First-principles data

Al3GaS4I4 [Cm] / rev-vdW-DF2 (remark: doubtful: it includes the strain energy of another functional's geometry) / alloy formation enthalpy from the Pmn21 parent compounds GaSI and AlSI 0.784 meV per atom